Simulation summary

Au₃TeI in P2₁/m, no. 11 by r2SCAN+rVV10 => DOS effective mass of electrons mde 0.20 m_e, electron effective mass in the lightest direction 0.05 m_e, maximum directional electron effective mass 7.30 m_e, energy of the next band above the CBM at the same k-point, relative to the CBM 0.91 eV, DOS effective mass md* for holes 0.56 m_e, mh* along the lightest direction 0.11 m_e
HfNbB₄ in Immm, no. 71 by r2SCAN => majority-minus-minority spin polarisation of the current 0.0 %, lowest Drude plasma frequency in any crystal direction 6.11 eV, intraband plasma frequency maximised over crystal directions 7.00 eV, resistivity scaling figure of merit ρ0 × λ 9.8 10⁻¹⁶ Ω m², ρλ along the best axis 9.1 10⁻¹⁶ Ω m², ρλ along the worst axis 10.9 10⁻¹⁶ Ω m²
ordered Mg₀.₅Cd₀.₅S₂C₂N₂ in P2₁, no. 4 by DD-r2SCANH with spin-orbit coupling => minimum direct energy gap less the fundamental gap with the dielectric-dependent hybrid DD-r²SCANH 0.00 eV
Na4UO5 in I4/m, temperature: 300 by Boltzmann equation in PET-OMat, on a structure that the potential relaxed and DFT didn't => direction-averaged lattice thermal conductivity at room temperature from the phonon BTE with a machine-learning interatomic potential 4.44 W/(m K), lattice contribution to the thermal conductivity at room temperature, maximum over all directions (Boltzmann transport, machine-learnt potential) 5.71 W/(m K), LTC in the most thermally resistive direction at room temperature from the phonon Boltzmann equation with MLIP force constants 3.80 W/(m K), ratio of maximum to minimum directional lattice thermal conductivity at room temperature from the Boltzmann transport equation with a machine learning interatomic potential 1.50, direction-averaged LTC in the isotopically pure limit at room temperature (MLP-based phonon BTE) 4.44 W/(m K), mean ratio of phonon linewidth to phonon frequency at room temperature from the Boltzmann equation with MLIP force constants 4.3 %
LaPd₆B₂ in P6/mmm, no. 191 by r2SCAN => net spin moment 0.00 Bohr magnetons per atom
Li₂PtAl in F4̄3m, no. 216 by PBEsol => logarithmic average phonon frequency ω_log 16.5 meV, λ × mean-squared phonon energy 270 meV²
rock-salt SrO in Fm-3m by a calculation of effective masses (r2SCAN on HSE06's structure, without spin-orbit coupling) => average hole effective mass 1.40 m_e, DOS effective mass of electrons mde 1.20 m_e, electron effective mass in the lightest direction 0.52 m_e, maximum directional electron effective mass 0.52 m_e, energy of the next band above the CBM at the same k-point, relative to the CBM 4.72 eV, DOS effective mass md* for holes 4.87 m_e; vs measured: electron mass 0.77 m_e (polaron, Hall mobility)
KZnH₃ in R3m, no. 160 by r2SCAN => density ρ 2.33 g/cm³, atomisation energy per atom 2.00 eV atom⁻¹